Calculated properties

Formula & Symmetry & Method & Share of Rashba's pattern in the valence edge's spins in HSE06 [%] \\
\hline
Ga3AsTeSe2 & Cm & HSE06 with spin-orbit coupling & 36 \\
LaWN3 & R3m & HSE06 with spin-orbit coupling & 0.00 \\